[DD-PBE0 on HSE06 geometries] α-quartz SiO2 (P3221, No. 154), complex of Ge at the Si position and B at the Si position (Ge_Si–B_Si), charge 0, spin 1/2, about C1 symmetry, nucleus: Si with 4 O at 1.61 Å, 4.26 Å from the atom with the most spin: local spin population from Voronoi analysis = 0.000 electrons
[rev-vdW-DF2 on r2SCAN+rVV10 geometries] single Ir atom on S-deficient freestanding monolayer 1H-MoS2, one S atom removed from the top surface (remark: the same calculation in r2SCAN+rVV10 missed its lab check): binding energy at the most stable site, relative to the free atom (positive = bound) = 5.62 eV, transition-state energy relative to the isolated atom, for passage through the sheet = -1.39 eV, lowest-energy-site energy with respect to an adatom on the pristine monolayer = -2.17 eV, E_TS for penetration vs. adatom on the pristine sheet = 2.06 eV
[RPBE] Rh_4 on TiN(111):NH, with NH in all sites of the next N layer, most stable configuration found, no reaction with the surface (remark: the same calculation in r2SCAN+rVV10 missed its lab check; rests on an intact structure that is metastable against reacting with the surface; an idealized termination): binding energy per atom relative to isolated adatoms (positive = bound) = 1.03 eV, reaction energy for cluster(N) → cluster(N−1) + isolated adatom, all adsorbed = 2.36 eV, energy per atom relative to the bulk metal = 2.29 eV, E_b/n relative to isolated gas-phase atoms (positive = bound) = 2.70 eV, E_frag (2 + 2 atoms, fragments adsorbed) = 3.34 eV
[r2SCAN on r2SCAN+rVV10 geometries] clean (0001)-oriented α-Al2O3 surface, C atom (in C3H9Si; bonded to 3 H and Si; C-Si 1.85 Å; one of 2 alike) of the adsorbed product of the step SiMe3Cl → SiMe3* + Cl*, adsorbed at an areal density of 0.73/nm² (remark: the product may have lower forms): atoms-in-molecules (AIM) charge on C in the ground state = -0.81 e, Q_Bader of C (final state, incl. core-hole charge) = -1.45 e, Bader electron gain ΔN of the adsorbate in response to core ionization (overestimates the transferred charge) = 0.10, spread of initial-state C 1s binding-energy shifts over like sites (maximum minus minimum) = 0.37 eV